| Formula | Case | Functional | Remark | Initial-state O 1s binding-energy shift (relative to its element's mean in the defect-free film) [eV] | Initial-state O 1s binding-energy shift (relative to the same atom without the defect) [eV] |
|---|---|---|---|---|---|
| low-density a-InGaZnO4 model with ρ = 5.53 g·cm⁻³ | O atom (bonded to 2 In and 1 Zn; 3.48 Å from the defect) at interstitial H (charge +1; as a hydroxyl; nearest metals Zn at 2.4 Å, In at 2.6 Å, In at 2.7 Å, Ga at 2.9 Å and In at 3.4 Å) | DFT (r2SCAN) | not checked against measurements; a learned potential made the glass; includes a lasting rearrangement of the glass; without the cell's charged background, about 0.2 eV higher per unit of positive charge; with the core hole its sign may differ | -0.23 | 0.23 |